Relaxed structures from a DFT study of WF6 adsorbed on fluorinated MgO(111), with 13.1 bridging F per nm²

They can include metastable forms and reference structures, such as a clean host or a free molecule. Learned potentials proposed many of the starting structures, and made any amorphous part.

A slab (F30Mg36O24W), relaxed in r2SCAN+rVV10 with the first 24 atoms held:
91
Lattice="10.2758 0 0 -5.1379 8.8991 0 0 0 28" pbc="T T F"
F 3.424 0.003 5
F 8.561 0.003 5
F 0.855 1.486 5
F 5.992 1.486 5
F -1.715 2.969 5
F 3.424 2.969 5
F 0.855 4.452 5
F 5.992 4.452 5
F -1.714 5.936 5
F 3.424 5.936 5
F -4.283 7.419 5
F 0.855 7.419 5
Mg -0.002 0.003 5.961
Mg 5.136 0.003 5.961
Mg 2.567 1.486 5.961
Mg 7.705 1.486 5.961
Mg -0.002 2.969 5.961
Mg 5.136 2.969 5.961
Mg -2.571 4.452 5.961
Mg 2.567 4.452 5.961
Mg -0.002 5.936 5.961
Mg 5.136 5.936 5.961
Mg -2.571 7.419 5.961
Mg 2.567 7.419 5.961
O 1.711 0.003 7.177
O 6.848 0.003 7.177
O -0.859 1.486 7.176
O 4.28 1.486 7.177
O 1.711 2.969 7.176
O 6.849 2.969 7.177
O -0.859 4.452 7.176
O 4.28 4.452 7.177
O -3.427 5.936 7.177
O 1.711 5.936 7.176
O -0.858 7.419 7.177
O 4.28 7.419 7.177
Mg 3.423 0.003 8.388
Mg 8.561 0.003 8.388
Mg 0.854 1.486 8.388
Mg 5.992 1.486 8.388
Mg -1.715 2.969 8.388
Mg 3.424 2.969 8.387
Mg 0.854 4.452 8.386
Mg 5.993 4.453 8.388
Mg -1.714 5.936 8.388
Mg 3.423 5.936 8.387
Mg -4.283 7.419 8.389
Mg 0.855 7.419 8.387
O 5.136 0.004 9.6
O 10.273 0.003 9.599
O 2.568 1.486 9.599
O 7.705 1.486 9.6
O -0.002 2.97 9.597
O 5.136 2.97 9.6
O -2.571 4.452 9.599
O 2.567 4.452 9.596
O -0.001 5.936 9.597
O 5.137 5.936 9.599
O -2.571 7.42 9.6
O 2.567 7.42 9.599
Mg 1.711 0.006 10.815
Mg 6.849 0.003 10.815
Mg -0.859 1.486 10.813
Mg 4.279 1.486 10.816
Mg 1.711 2.971 10.813
Mg 6.848 2.97 10.815
Mg -0.857 4.451 10.813
Mg 4.28 4.452 10.812
Mg -3.424 5.934 10.815
Mg 1.709 5.935 10.812
Mg -0.857 7.42 10.813
Mg 4.277 7.417 10.816
F 3.422 0.002 11.779
F 8.563 0.004 11.778
F 0.852 1.491 11.769
F 5.992 1.486 11.776
F -1.715 2.969 11.775
F 3.424 2.97 11.775
F 0.854 4.453 11.774
F 5.991 4.454 11.778
F -1.709 5.935 11.769
F 3.42 5.931 11.767
F -4.283 7.42 11.772
F 0.855 7.419 11.775
F -3.241 6.347 14.212
F 4.517 7.036 14.189
F -3.904 8.87 14.235
W 5.961 7.404 15.267
F 5.556 5.942 16.304
F 4.89 8.452 16.331
F -2.879 7.775 16.354
